Simulation summary

## trigonal Al2HfS4 (No. 164)
HSE06 results
calculated band gap: 1.40 eV

## rhombohedral Ti5Hg2C3 (No. 166)
r²SCAN results
shear modulus: 90 GPa
Young's modulus: 226 GPa

## tetragonal LaIr2Be2 (No. 139)
r²SCAN results
bulk modulus: 100 GPa

## zircon (ZrSiO4)
r²SCAN results
formation energy: -3.43 eV/atom
experimental value: formation enthalpy = -3.5125 eV/atom (zircon)